First-principles data

Si₂H₆ on the CH₃O-modified TaSi₂(101̄2) slab (silicon termination, initial CH₃O surface density 7.9 per nm²), A = 1.53 nm² | rev-vdW-DF2 (remark: the surface itself rearranges; the layer rearranges into a lower form than its reference; an adsorbed state may be short-lived; it may split as it lands; the layer has a lower arrangement that the search missed; the search may have missed a lower arrangement of the layer; may include a further rebuilding of the surface) | longest Si-H bond length within the adsorbate 1.50 Å | Si-Si bond length within the adsorbate 2.35 Å
Si3H8 adsorbed on Si-terminated IrSi(011) (axes b < a < c) precovered with 4.4 PF3 per nm², A = 1.57 nm² | rev-vdW-DF2 | longest Si-H bond length within the adsorbate 1.50 Å | Si-Si bond length within the adsorbate 2.35 Å
adsorbed SiH₄ on tetragonal MoSi₂(112) (Si termination, 9.7 F/nm² preadsorbed), A = 1.24 nm² | rev-vdW-DF2 (remark: the surface itself rearranges; may include a further rebuilding of the surface) | longest Si-H bond length within the adsorbate 1.51 Å